Calculated properties

[r2SCAN with a full core hole] amorphous InGaZnO4 of low density (5.24 g/cm³), mean spectrum of 32 random O atoms, defect-free, 1 eV broadening, energy scale calibrated to ZnO's measured peak (remark: not checked against measurements; a learned potential made the glass): O K-edge peak absorption cross section (single peak) = 0.96 Mb
[r2SCAN with a full core hole] amorphous In-Ga-Zn oxide (In:Ga:Zn = 4:2:3), O atom (neighbours In at 2.10 Å (which has 6 O), In at 2.12 Å (6 O), In at 2.13 Å (6 O)), defect-free, quenched sample 1, 1 eV broadening, energy scale calibrated to ZnO's measured peak (remark: not checked against measurements; a learned potential made the glass): peak absorption cross section at the oxygen K edge (1st peak out of 2) = 1.11 Mb, X-ray absorption cross-section σ at the 2nd of 2 O K-edge peaks = 0.88 Mb
[r2SCAN with a full core hole] amorphous indium zinc oxide with an atomic In:Zn ratio of 1:1, O atom (neighbours Zn at 1.87 Å (which has 4 O), Zn at 2.01 Å (5 O), In at 2.18 Å (6 O), In at 2.18 Å (6 O)), defect-free, quenched sample 3, 1 eV broadening, energy scale calibrated to ZnO's measured peak (remark: not checked against measurements; a learned potential made the glass): peak absorption cross section at the oxygen K edge (1st peak out of 2) = 1.02 Mb, X-ray absorption cross-section σ at the 2nd of 2 O K-edge peaks = 0.94 Mb